Simulation summary

[RPBE//rev-vdW-DF2] reaction Ir(hfac)(CO)2(g) + CH3CH2I(g) + 3/2 H2(g) → Ir(s) + 2 CF3CHO(g) + C2H2(g) + 2 CO(g) + CH4(g) + HI(g), hfac: hexafluoroacetylacetonate (remark: this method missed its lab check, putting depositions too far uphill): E_elec(products) − E_elec(reactants) = 3.56 eV, free energy change of the reaction at 200 °C, 1 bar of each gas = 0.46 eV, free energy change of the reaction at 300 °C, 1 bar of each gas = -0.14 eV, free energy change of the reaction at 400 °C, 1 bar of each gas = -0.73 eV
[optB88-vdW//rev-vdW-DF2] reaction MoCp2Cl2(g) + H2O2(g) → Mo(s) + 5/3 CpH(g) + 5/3 CO(g) + 1/6 O2(g) + 2 HCl(g) (remark: this method missed its lab check, putting depositions too far uphill): E_elec(products) − E_elec(reactants) = 1.13 eV, free energy change of the reaction at 200 °C, 1 bar of each gas = -1.92 eV, free energy change of the reaction at 300 °C, 1 bar of each gas = -2.47 eV, free energy change of the reaction at 400 °C, 1 bar of each gas = -3.01 eV
[rev-vdW-DF2] reaction ZrCpCl3(g) + 11/2 SiHCl3(g) + 5/2 H2(g) → ZrSi2(s) + 7/2 SiCl4(g) + 5/2 C2H4(g) + 11/2 HCl(g) (remark: this method missed its lab check, putting depositions too far uphill): E_elec(products) − E_elec(reactants) = 5.31 eV, free energy change of the reaction at 200 °C, 1 bar of each gas = 4.04 eV, free energy change of the reaction at 300 °C, 1 bar of each gas = 3.73 eV, free energy change of the reaction at 400 °C, 1 bar of each gas = 3.43 eV
[rev-vdW-DF2] reaction Ni(tmeda)Cl2(g) + 5 SiH2Cl2(g) → NiSi(s) + tmeda(g) + 4 SiHCl3(g) + 3 H2(g), tmeda: tetramethylethylenediamine (remark: this method missed its lab check, putting depositions too far uphill): E_elec(products) − E_elec(reactants) = -2.29 eV, free energy change of the reaction at 200 °C, 1 bar of each gas = -3.52 eV, free energy change of the reaction at 300 °C, 1 bar of each gas = -3.73 eV, free energy change of the reaction at 400 °C, 1 bar of each gas = -3.95 eV
[r²SCAN+rVV10//rev-vdW-DF2] reaction Mo((CH3)3CN)2(N(CH3)2)2(g) + 2 SiH2Cl2(g) → MoSi2(s) + 2 CH3C(CH2)CH3(g) + 2 CH3NCH2(g) + 2 H2(g) + N2(g) + 4 HCl(g) (remark: this method missed its lab check, putting depositions too far uphill): E_elec(products) − E_elec(reactants) = 5.86 eV, free energy change of the reaction at 200 °C, 1 bar of each gas = -0.25 eV, free energy change of the reaction at 300 °C, 1 bar of each gas = -1.36 eV, free energy change of the reaction at 400 °C, 1 bar of each gas = -2.46 eV
[optB88-vdW//rev-vdW-DF2] the reaction Rh(hfac)(CO)2(g) + NH3(g) → Rh(s) + 2 CF3CHO(g) + HCN(g) + 2 CO(g) + 1/2 H2(g), hfac: hexafluoroacetylacetonate (remark: this method missed its lab check, putting depositions too far uphill): E_elec(products) − E_elec(reactants) = 4.13 eV, free energy change of the reaction at 200 °C, 1 bar of each gas = 0.97 eV, free energy change of the reaction at 300 °C, 1 bar of each gas = 0.40 eV, free energy change of the reaction at 400 °C, 1 bar of each gas = -0.17 eV
[optB88-vdW//rev-vdW-DF2] reaction Co(iPr-amd)2(g) + 7/18 (CH3)2NNH2(g) → Co(s) + 17/9 HiPr-amd(g) + 7/18 CH3NCH2(g) + 5/18 CH3CN(g) + 1/3 HCN(g), HiPr-amd: N,N'-diisopropylacetamidine, iPr-amd: N,N'-diisopropylacetamidinate (remark: this method missed its lab check, putting depositions too far uphill): E_elec(products) − E_elec(reactants) = -0.54 eV, free energy change of the reaction at 200 °C, 1 bar of each gas = -1.99 eV, free energy change of the reaction at 300 °C, 1 bar of each gas = -2.28 eV, free energy change of the reaction at 400 °C, 1 bar of each gas = -2.56 eV
[r²SCAN+rVV10//rev-vdW-DF2] reaction Ni(tmeda)Cl2(g) + 1/5 (CH3)3CNH2(g) → Ni(s) + 4/5 tmeda(g) + 7/10 C2H4(g) + 3/5 HCN(g) + 2 HCl(g), tmeda: tetramethylethylenediamine (remark: this method missed its lab check, putting depositions too far uphill): E_elec(products) − E_elec(reactants) = 3.51 eV, free energy change of the reaction at 200 °C, 1 bar of each gas = 0.87 eV, free energy change of the reaction at 300 °C, 1 bar of each gas = 0.41 eV, free energy change of the reaction at 400 °C, 1 bar of each gas = -0.06 eV
[RPBE//rev-vdW-DF2] the reaction 5 MoCl4(g) + 29/3 SiH3CH3(g) → Mo5Si3(s) + 20/3 SiCl3CH3(g) + 13 H2(g) + 3 CH4(g) (remark: this method missed its lab check, putting depositions too far uphill): E_elec(products) − E_elec(reactants) = -15.83 eV, free energy change of the reaction at 200 °C, 1 bar of each gas = -18.57 eV, free energy change of the reaction at 300 °C, 1 bar of each gas = -19.09 eV, free energy change of the reaction at 400 °C, 1 bar of each gas = -19.65 eV
[RPBE//rev-vdW-DF2] the reaction W((CH3)3CN)2(N(CH3)2)2(g) + 2 NH3(g) → W(s) + 3 HN(CH3)2(g) + 3 CH3NCH2(g) (remark: this method missed its lab check, putting depositions too far uphill): E_elec(products) − E_elec(reactants) = 3.92 eV, free energy change of the reaction at 200 °C, 1 bar of each gas = 1.26 eV, free energy change of the reaction at 300 °C, 1 bar of each gas = 0.76 eV, free energy change of the reaction at 400 °C, 1 bar of each gas = 0.26 eV
[optB88-vdW//rev-vdW-DF2] the reaction CoCp2(g) + 3 Al(C2H5)3(g) → CoAl(s) + 2 AlCp(g) + 6 C2H4(g) + 3 C2H6(g) + 3/2 H2(g) (remark: this method missed its lab check, putting depositions too far uphill): E_elec(products) − E_elec(reactants) = 3.04 eV, free energy change of the reaction at 200 °C, 1 bar of each gas = -2.64 eV, free energy change of the reaction at 300 °C, 1 bar of each gas = -3.70 eV, free energy change of the reaction at 400 °C, 1 bar of each gas = -4.74 eV
[RPBE//rev-vdW-DF2] the reaction HfCp2Cl2(g) + SiH4(g) → HfSi(s) + 2 CpH(g) + 2 HCl(g) (remark: this method missed its lab check, putting depositions too far uphill): E_elec(products) − E_elec(reactants) = 2.96 eV, free energy change of the reaction at 200 °C, 1 bar of each gas = 1.56 eV, free energy change of the reaction at 300 °C, 1 bar of each gas = 1.27 eV, free energy change of the reaction at 400 °C, 1 bar of each gas = 0.98 eV
[optB88-vdW//rev-vdW-DF2] reaction TiI4(g) + 4 SiH3CH3(g) → TiSi2(s) + 2 SiI2(g) + 4 H2(g) + 4 CH4(g), per TiI4 consumed (remark: this method missed its lab check, putting depositions too far uphill): E_elec(products) − E_elec(reactants) = 1.84 eV, free energy change of the reaction at 200 °C, 1 bar of each gas = -0.87 eV, free energy change of the reaction at 300 °C, 1 bar of each gas = -1.42 eV, free energy change of the reaction at 400 °C, 1 bar of each gas = -1.97 eV
[RPBE//rev-vdW-DF2] reaction Ru(acac)2(CO)2(g) + 6 AlH3(N(CH3)3)(g) → RuAl6(s) + 2 CH3CCC(CH3)O(g) + 6 N(CH3)3(g) + 2 CO(g) + 8 H2(g) + 2 H2O(g), acac: acetylacetonate (remark: this method missed its lab check, putting depositions too far uphill): E_elec(products) − E_elec(reactants) = 1.29 eV, free energy change of the reaction at 200 °C, 1 bar of each gas = -7.85 eV, free energy change of the reaction at 300 °C, 1 bar of each gas = -9.63 eV, free energy change of the reaction at 400 °C, 1 bar of each gas = -11.42 eV
[optB88-vdW//rev-vdW-DF2] the reaction 6/13 ZrAl3(s) + Al(CH3)2Cl(g) → 0.5128 Al4C3(s) + 1/3 AlCl3(s) + 6/13 ZrC(s) + 3 H2(g) (remark: this method missed its lab check, putting depositions too far uphill): E_elec(products) − E_elec(reactants) = -0.44 eV, free energy change of the reaction at 200 °C, 1 bar of each gas = -1.51 eV, free energy change of the reaction at 300 °C, 1 bar of each gas = -1.63 eV, free energy change of the reaction at 400 °C, 1 bar of each gas = -1.75 eV
[RPBE//rev-vdW-DF2] the reaction Co(iPr-amd)2(g) + Si2H6(g) → CoSi2(s) + 4 CH3CCH(g) + 2 CH3CN(g) + 9 H2(g) + N2(g), iPr-amd: N,N'-diisopropylacetamidinate (remark: this method missed its lab check, putting depositions too far uphill): E_elec(products) − E_elec(reactants) = 8.64 eV, free energy change of the reaction at 200 °C, 1 bar of each gas = -2.95 eV, free energy change of the reaction at 300 °C, 1 bar of each gas = -4.95 eV, free energy change of the reaction at 400 °C, 1 bar of each gas = -6.95 eV
[rev-vdW-DF2] reaction 1/4 [Al(N(CH3)2)3]2(g) + Cu(P(CH3)3)Cp(g) → Cu(s) + 1/2 Al(N(CH3)2)2Cp(g) + 1/2 CpH(g) + P(CH3)3(g) + 1/2 CH3NCH2(g) (remark: this method missed its lab check, putting depositions too far uphill): E_elec(products) − E_elec(reactants) = 0.80 eV, free energy change of the reaction at 200 °C, 1 bar of each gas = -0.24 eV, free energy change of the reaction at 300 °C, 1 bar of each gas = -0.43 eV, free energy change of the reaction at 400 °C, 1 bar of each gas = -0.61 eV
[rev-vdW-DF2] reaction 2/3 ScSi(s) + SiH2Cl2(g) → 2/3 ScCl3(s) + 5/3 Si(s) + H2(g) (remark: not checked against measurements): E_elec(products) − E_elec(reactants) = -1.97 eV, free energy change of the reaction at 200 °C, 1 bar of each gas = -1.72 eV, free energy change of the reaction at 300 °C, 1 bar of each gas = -1.66 eV, free energy change of the reaction at 400 °C, 1 bar of each gas = -1.61 eV
[r²SCAN+rVV10//rev-vdW-DF2] reaction WOCl4(g) + 3 SiH3N(CH3)2(g) → WSi2(s) + SiCl4(g) + 2 CH3NCH2(g) + HCN(g) + CO(g) + 8 H2(g) (remark: this method missed its lab check, putting depositions too far uphill): E_elec(products) − E_elec(reactants) = 4.61 eV, free energy change of the reaction at 200 °C, 1 bar of each gas = -1.77 eV, free energy change of the reaction at 300 °C, 1 bar of each gas = -2.86 eV, free energy change of the reaction at 400 °C, 1 bar of each gas = -3.96 eV
[optB88-vdW//rev-vdW-DF2] the reaction 3 Rh(acac)3(g) + 4 SiH3CH3(g) → Rh3Si4(s) + 9 CH3CCH(g) + 4 CH2CO(g) + 14 CO(g) + 43/2 H2(g), acac: acetylacetonate (remark: this method missed its lab check, putting depositions too far uphill): E_elec(products) − E_elec(reactants) = 40.50 eV, free energy change of the reaction at 200 °C, 1 bar of each gas = 5.78 eV, free energy change of the reaction at 300 °C, 1 bar of each gas = -0.29 eV, free energy change of the reaction at 400 °C, 1 bar of each gas = -6.37 eV
[r²SCAN+rVV10//rev-vdW-DF2] the reaction 9 Cu(acac)2(g) + 18 [Al(CH3)2Cl]2(g) → Cu9Al4(s) + 18 Al(acac)Cl2(g) + 14 Al(CH3)3(g) + 30 CH3(g), acac: acetylacetonate (remark: this method missed its lab check, putting depositions too far uphill): E_elec(products) − E_elec(reactants) = 26.17 eV, free energy change of the reaction at 200 °C, 1 bar of each gas = -1.94 eV, free energy change of the reaction at 300 °C, 1 bar of each gas = -7.04 eV, free energy change of the reaction at 400 °C, 1 bar of each gas = -12.05 eV
[RPBE//rev-vdW-DF2] reaction 5 Ti(CH3)2Cp2(g) + 6 SiH3Cl(g) → Ti5Si3(s) + 10 CpH(g) + 3 SiH2Cl2(g) + 5 C2H4(g) + 6 H2(g) (remark: this method missed its lab check, putting depositions too far uphill): E_elec(products) − E_elec(reactants) = 4.28 eV, free energy change of the reaction at 200 °C, 1 bar of each gas = -5.24 eV, free energy change of the reaction at 300 °C, 1 bar of each gas = -7.07 eV, free energy change of the reaction at 400 °C, 1 bar of each gas = -8.86 eV
[optB88-vdW//rev-vdW-DF2] the reaction 3 MoH2Cp2(g) + SiCl4(g) + 14 H2(g) → Mo3Si(s) + 15 C2H4(g) + 4 HCl(g) (remark: this method missed its lab check, putting depositions too far uphill): E_elec(products) − E_elec(reactants) = 1.46 eV, free energy change of the reaction at 200 °C, 1 bar of each gas = 0.07 eV, free energy change of the reaction at 300 °C, 1 bar of each gas = -0.63 eV, free energy change of the reaction at 400 °C, 1 bar of each gas = -1.26 eV
[rev-vdW-DF2] the reaction Ni(iPr-dad)2(g) + 2 SiH3CH3(g) → NiSi2(s) + 2 iPr-dad(g) + C2H2(g) + 5 H2(g), iPr-dad: 1,4-diisopropyl-1,4-diazabutadiene (remark: this method missed its lab check, putting depositions too far uphill): E_elec(products) − E_elec(reactants) = 3.41 eV, free energy change of the reaction at 200 °C, 1 bar of each gas = -0.37 eV, free energy change of the reaction at 300 °C, 1 bar of each gas = -1.03 eV, free energy change of the reaction at 400 °C, 1 bar of each gas = -1.71 eV
[RPBE//rev-vdW-DF2] reaction Ti(CH3CH(CH3)O)4(g) + 7/2 N2H4(g) → TiN(s) + 4 CH3C(CH3)O(g) + 6 NH3(g) (remark: this method missed its lab check, putting depositions too far uphill): E_elec(products) − E_elec(reactants) = -3.32 eV, free energy change of the reaction at 200 °C, 1 bar of each gas = -8.08 eV, free energy change of the reaction at 300 °C, 1 bar of each gas = -8.95 eV, free energy change of the reaction at 400 °C, 1 bar of each gas = -9.83 eV
[rev-vdW-DF2] reaction MoF6(g) + 2 NH3(g) → MoN(s) + 1/2 N2(g) + 6 HF(g) (remark: this method missed its lab check, putting depositions too far uphill): E_elec(products) − E_elec(reactants) = 1.98 eV, free energy change of the reaction at 200 °C, 1 bar of each gas = -0.50 eV, free energy change of the reaction at 300 °C, 1 bar of each gas = -0.96 eV, free energy change of the reaction at 400 °C, 1 bar of each gas = -1.43 eV
[optB88-vdW//rev-vdW-DF2] reaction 7/2 [AlCl3]2(g) + ZrF4(g) + 21/2 H2(g) → ZrAl3(s) + 4 AlF(g) + 21 HCl(g) (remark: this method missed its lab check, putting depositions too far uphill): E_elec(products) − E_elec(reactants) = 31.63 eV, free energy change of the reaction at 200 °C, 1 bar of each gas = 24.18 eV, free energy change of the reaction at 300 °C, 1 bar of each gas = 22.67 eV, free energy change of the reaction at 400 °C, 1 bar of each gas = 21.19 eV
[r²SCAN+rVV10//rev-vdW-DF2] reaction Ru(C6H6)(chd)(g) + 8 O3(g) → Ru(s) + 12 CO2(g) + 7 H2(g), chd: 1,3-cyclohexadiene (remark: this method missed its lab check, putting depositions too far uphill): E_elec(products) − E_elec(reactants) = -61.58 eV, free energy change of the reaction at 200 °C, 1 bar of each gas = -68.53 eV, free energy change of the reaction at 300 °C, 1 bar of each gas = -69.80 eV, free energy change of the reaction at 400 °C, 1 bar of each gas = -71.08 eV
[optB88-vdW//rev-vdW-DF2] the reaction 5 Ni(dmap)2(g) + 13 Al(C2H5)3(g) → Ni5Al3(s) + 10 Al(C2H5)2(dmap)(g) + 19/2 C2H4(g) + 19/2 C2H6(g), dmap: 1-dimethylamino-2-propoxide (remark: this method missed its lab check, putting depositions too far uphill): E_elec(products) − E_elec(reactants) = -23.53 eV, free energy change of the reaction at 200 °C, 1 bar of each gas = -29.35 eV, free energy change of the reaction at 300 °C, 1 bar of each gas = -30.51 eV, free energy change of the reaction at 400 °C, 1 bar of each gas = -31.63 eV
[optB88-vdW//rev-vdW-DF2] reaction Pt(CH3)2(CO)2(g) + 1/3 H2(g) → Pt(s) + 1/3 C2H4(g) + 2 CO(g) + 4/3 CH4(g) (remark: this method missed its lab check, putting depositions too far uphill): E_elec(products) − E_elec(reactants) = -0.03 eV, free energy change of the reaction at 200 °C, 1 bar of each gas = -1.49 eV, free energy change of the reaction at 300 °C, 1 bar of each gas = -1.78 eV, free energy change of the reaction at 400 °C, 1 bar of each gas = -2.06 eV
[optB88-vdW//rev-vdW-DF2] reaction Ni(EtCp)2(g) + 3 AlH3(N(CH3)3)(g) → NiAl3(s) + 2 EtCpH(g) + 3 N(CH3)3(g) + 7/2 H2(g), EtCpH: 1-ethylcyclopentadiene (remark: this method missed its lab check, putting depositions too far uphill): E_elec(products) − E_elec(reactants) = -1.94 eV, free energy change of the reaction at 200 °C, 1 bar of each gas = -4.59 eV, free energy change of the reaction at 300 °C, 1 bar of each gas = -5.13 eV, free energy change of the reaction at 400 °C, 1 bar of each gas = -5.68 eV
[optB88-vdW//rev-vdW-DF2] the reaction 2 CoCp(CO)2(g) + 9 AlH3(N(CH3)3)(g) → Co2Al9(s) + 9 N(CH3)3(g) + 2 CH3CHCH2(g) + 2 C2H4(g) + 4 CO(g) + 17/2 H2(g) (remark: this method missed its lab check, putting depositions too far uphill): E_elec(products) − E_elec(reactants) = -0.20 eV, free energy change of the reaction at 200 °C, 1 bar of each gas = -9.17 eV, free energy change of the reaction at 300 °C, 1 bar of each gas = -11.03 eV, free energy change of the reaction at 400 °C, 1 bar of each gas = -12.90 eV